{"formula": "RuCoIrNiSi₈", "sg": "P2/m", "xc": "DFT-r2SCAN", "remark": "doubtful: the cell and its end members may not have kept one structure", "ΔH_mix relative to RuCo₂NiSi₈ (P2/m) and RuIr₂NiSi₈ (P2/m) [meV/atom]": -5.966}